DFT results

| crystal | symmetry | case | functional | remark | result |
|---|---|---|---|---|---|
| RuAgBi$_2$O$_6$ | R3 | - | r²SCAN+D3(BJ) | - | maximum site-projected spin moment 1.643 μ_B |
| GaBN$_2$(11$\bar{2}$0) surface | P3m1 | 4.3 Å slab | DFT (r2SCAN) | - | EA 3.51 eV |
| BaMgS$_2$(1 0 0) surface | Pnma | 14.3 Å slab | DFT (r2SCAN) | - | EA 3.68 eV |
| Zr$_3$Ir(1 0 0) surface | I$\bar{4}$2m | 13.3 Å slab | PET-MAD-S 1.6 (machine-learned potential) | - | surface formation energy 2.02 J/m2 |
| MgCe$_2$Cu$_2$(1 0 0) surface | P4/mbm | 3.9 Å slab | DFT (PBEsol) | - | ⟨d$_{NN}$⟩ 2.721 angstrom; minimum distance between any two atoms 2.698 angstrom |
| Mg$_8$YZn$_4$ | C2/m | neutral Mg vacancy (V$_{Mg}$) (site 2 of 4), 52-atom supercell, referenced to the pure elements | hybrid DFT (HSE06) | doubtful: it includes the strain energy of another functional's geometry | defect formation energy 1.09 eV |
| MgGa(11$\bar{2}$0) surface | P$\bar{6}$m2 | 7.9 Å slab | DFT (PBEsol) | - | computed E$_{gap}$ 0.00 eV |
| VNiPtSi$_3$ | I2$_1$2$_1$2$_1$ | - | DFT (r2SCAN) | doubtful: the reference from which the result counts may be unsound | energy of mixing ΔE$_{mix}$ (reference states: VNi$_2$Si$_3$ and VPt$_2$Si$_3$, both in space group P$\bar{4}$m2) 8.218 meV atom⁻¹ |
| Ge$_2$Bi$_2$Se$_5$(0 1 0) surface | Cm | 5.7 Å slab | hybrid DFT (HSE06) | - | computed lowest direct bandgap 1.844 eV |
| TaIr | P4/mmm | - | PET-OMat-S (machine-learned potential) | - | minimum optical phonon frequency ω$_{min}$ at the Γ point (imaginary modes negative) 117.9 cm⁻¹ |
| Zr$_2$W$_2$C$_3$ | R$\bar{3}$m | - | DFT (r2SCAN) | - | a 3.163 angstrom; unit-cell edge length c 30.70 angstrom; crystal density 10.98 g/cc; ⟨d$_{NN}$⟩ 2.199 angstrom; minimum distance between any two atoms 2.132 angstrom |
| Nb10Ga3Sn3 | P1 | neutral H interstitial, 32-atom cell, from the pure elements | PET-MAD-S 1.6 (machine-learned potential) | - | defect formation energy -0.31 eV |
| In$_5$NP$_4$ | I$\bar{4}$ | neutral In on the P site (In$_{P}$), 30-atom supercell | HSE12s | - | computed maximum gap around the Fermi energy 0.354 eV; computed gap between the highest occupied and lowest unoccupied levels 0.258 eV |
| Pt$_7$Cu | Fm$\bar{3}$m | Sb replacing Pt (Sb$_{Pt}$) (next to 2 Cu and 10 Pt), 1 in every 28 substituted | HSEsol | - | electronic density of states near the Fermi level (within about 0.4 eV) 0.722 states/eV per atom |
| Cu3Au-type HfIr$_3$ | - | - | sX-LDA | - | computed E$_{gap}$ 0.00 eV |
| Ag5Al2 | I4/mmm | - | DFT (PBEsol) | without LO-TO splitting | top zone-centre optical mode 247 cm⁻¹ |
| In2AlAs3 | C2221 | Si substituting for As (next to 2 Al and 2 In), 1 in 12 | TPSS | doubtful: it includes the strain energy of another functional's geometry | substitution energy E$_{sub}$ 1.80 eV |
| IrNi$_3$Se$_8$ | P$\bar{3}$m1 | 2D sheet, 3 layers thick | r²SCAN+rVV10 | - | cleaving energy 0.59 J/m2 |
| TaRuPt$_2$ | P4/mmm | W replacing Ta (W$_{Ta}$), 1 in every 8 substituted | DFT (PBEsol) | - | substitution energy E$_{sub}$ 1.78 eV |
| Zn$_3$SeTe$_2$(10$\bar{1}$0) surface | P6$_3$mc | 10.9 Å slab | HSE12 | - | ionisation energy 5.89 eV |
| PtTeSe$_4$ | P$\bar{1}$ | 2D sheet, 2 layers thick | DFT-LDA | - | computed lowest direct bandgap 0.491 eV |
| Ca$_2$Pd$_3$AuSi$_4$ | P$\bar{4}$m2 | Cu replacing Au (Cu$_{Au}$), 1 in every 4 substituted | DFT (r2SCAN) | - | electronic density of states near the Fermi level (within about 0.4 eV) 0.444 states/eV per atom |
| Co$_2$PtNi$_3$Al$_6$(1 0 0) surface | P2/m | 18.3 Å slab | hybrid DFT (HSE06) | doubtful: it includes the strain energy of another functional's geometry | surface formation energy 1.87 J/m2 |
| Mg$_2$ScSbO$_6$ | R3 | neutral Mg vacancy (V$_{Mg}$) (site 2 of 2), 40-atom supercell, referenced to the pure elements | optB88-vdW | doubtful: it includes the strain energy of another functional's geometry | defect formation energy 9.36 eV |